Crystal  Space group  System  Functional  Remark  Principal ²⁷Al hyperfine value (smallest in size) [MHz]  Principal ²⁷Al hyperfine value (middle in size) [MHz]  Principal ²⁷Al hyperfine value (largest in size) [MHz]
w-aluminum nitride  -  V<sub>Al</sub>–Ge<sub>Al</sub> complex, charge 0, spin 1, about C1 symmetry, nucleus: Al with 4 N at 1.87 to 1.90 Å, 3.17 Å from the atom with the most spin  HSE06  the isotropic part lacks core polarization  -13.1  -14.3  -14.7
alpha-Al2O3  R-3c  Ga on Al's site next to interstitial H, charge 0, spin 1/2, about C3 symmetry, nucleus: Al with 6 O at 1.89 to 1.96 Å and 1 H at 1.96 Å, 1.96 Å from the atom with the most spin  HSE06  this charge is never the stable one; the isotropic part lacks core polarization  -21.7  -27.7  -27.7
monoclinic hafnium oxide  P2<sub>1</sub>/c  Sc<sub>Hf</sub>–Al<sub>Hf</sub> complex, charge -1, spin 1/2, about C1 symmetry, nucleus: Al with 6 O at 1.84 to 2.18 Å, part of the defect, 1.87 Å from the atom with the most spin  HSE06  this charge is never the stable one; the isotropic part lacks core polarization  -14.0  -16.5  -17.1
quartz-type germanium dioxide  -  Si<sub>Ge</sub>–Al<sub>Ge</sub> complex, charge +1, spin 1, about C1 symmetry, nucleus: Al with 4 O at 1.68 to 1.84 Å, part of the defect, 1.84 Å from the atom with the most spin  HSE06  the isotropic part lacks core polarization  -23.0  -23.9  -25.7